DFT results

| crystal | symmetry | system | theory | remark | result |
|---|---|---|---|---|---|
| MgCd2ZnO4 | C2/m | (010) surface, 7.9 Å film | r2SCAN+rVV10 | doubtful: it includes the strain energy of another functional's geometry | surface energy 1.87 J/m² |
| MgCd5Te6 | P2 | Zn substituting for Cd (site 3 of 3), 1 in 10 | DFT (PBEsol) | - | substitution energy 0.04 eV |
| HfAlC2 | P4/mmm, No. 123 | Sn dopant on an Al site, 1 of 8 replaced | r2SCAN+SOC | - | density of states within about 0.4 eV of the Fermi level 0.483 states/eV per atom |
| Ba2AlSiP | P21/m | (010) surface, 17.3 Å film | HSE06 hybrid DFT | - | ionization energy 3.15 eV |
| NiPt7Sn8 | P-3m1, No. 164 | - | r2SCAN meta-GGA | - | energy of mixing from PtSn and NiSn in the P63/mmc structure 0.686 meV/atom |
| Au4MgIn7 | Immm | close pair | PET-MAD-S 1.6 (machine-learned potential) | - | interaction energy of the pair (negative for attraction) 0.130 eV |
| La2Ag3CuAl4 | P-4m2, No. 115 | neutral Cu on the Ag site (4-fold site), 40-atom supercell | DFT (PBEsol) | - | density of states within about 0.4 eV of the Fermi level 0.653 states/eV per atom |
| Pd6Cu2Ge | C2/m | (100) surface, 8.0 Å film | v2-sregTM | doubtful | density of states within about 0.2 eV of the Fermi level 0.632 states/eV per atom |
| Ta2Rh2In | - | (001) film, about 8 Å thick (on the ordered crystal's own axes), with Mo for the outermost Ta | DFT (PBEsol) | - | work function 4.32 eV |
| BaScAuSe3 | P2_1/m, No. 11 | - | HSE06 hybrid DFT | - | computed band gap 1.00 eV |
| AuInSn | F-43m, No. 216 | neutral He interstitial defect, 24-atom supercell | r2SCAN meta-GGA | doubtful | density of states within about 0.4 eV of the Fermi level 0.284 states/eV per atom |
| Zr2Co3Si5 | C2/c | Ge substituting for Si (site 1 of 3), 1 in 20 | DFT (PBEsol) | - | density of states within about 0.4 eV of the Fermi level 0.363 states/eV per atom; spin polarisation near the Fermi level -2.42 %; net spin moment of the cell 1.013 μB; largest spin moment on one atom 0.280 μB |
| ScAlGe | Cmcm, No. 63 | (100) surface plane, 9.8 Å thick film | r2SCAN meta-GGA | - | work function 3.91 eV |
| Ta8Ru | I4/mmm | - | DFT (PBEsol) | - | density of states within about 0.2 eV of the Fermi level 0.993 states/eV per atom; shear modulus (Hill average) 62.63 GPa; Young's modulus (Hill average) 171.8 GPa; elastic constant C11 309.1 GPa; elastic constant C12 156.8 GPa; elastic constant C13 195.1 GPa |
| HfSi | Fm-3m, No. 225 | - | PET-OMAD-S (machine-learned potential) | - | bulk modulus 121 GPa |
| CaTl3 | Pm-3m, No. 221 | (311) surface plane, 7.2 Å thick film | r2SCAN meta-GGA | - | density of states within about 0.2 eV of the Fermi level 0.596 states/eV per atom |
| Fe2Pd8Ag | - | (100)-oriented film, around 13 Å in thickness, indices relative to the ordered structure's axes, outermost Fe exchanged for Ni | HSE06 hybrid DFT | - | density of states within about 0.2 eV of the Fermi level 0.358 states/eV per atom; spin polarisation near the Fermi level -39.91 %; largest spin moment on one atom 3.796 μB |
| Ga4PBiSb2 | P-42m, No. 111 | - | PET-OMat-S (machine-learned potential) | - | volume 28.4 Å³ per atom |
| infinite-layer SrCuO2 | P4/mmm | Ir substituting for Sr, 1 in 8 | DFT-LDA | doubtful: it includes the strain energy of another functional's geometry | substitution energy 6.73 eV |
| BaPd5 | P6/mmm, No. 191 | La dopant on a Ba site, 1 of 6 replaced | DFT (PBEsol) | - | density of states within about 0.4 eV of the Fermi level 0.847 states/eV per atom |
| Sc2NiAl8 | P4/mmm, No. 123 | neutral Ni on the Sc site, supercell size: 44 atoms, reference: pure elements | DFT-LDA | doubtful: it includes the strain energy of another functional's geometry | formation energy 2.02 eV |
| V2Pd | P4/nmm, No. 129 | - | DFT (PBEsol) | - | density of states within about 0.4 eV of the Fermi level 0.938 states/eV per atom; shear modulus (Hill average) 56.67 GPa; Young's modulus (Hill average) 155.4 GPa; elastic constant C11 279.6 GPa; elastic constant C12 158.7 GPa; elastic constant C13 168.9 GPa |
| Hf2CoAl3 | P63/mmc | - | r2SCAN meta-GGA | - | density of states within about 0.4 eV of the Fermi level 0.600 states/eV per atom; spin polarisation near the Fermi level 18.57 %; largest spin moment on one atom 1.187 μB |
| ordered Cs0.25Rb0.75SnBi | Cm, No. 8 | - | vdW-DF | doubtful: it includes the strain energy of another functional's geometry | energy of mixing from CsSnBi and RbSnBi in the P63mc structure 1.031 meV/atom |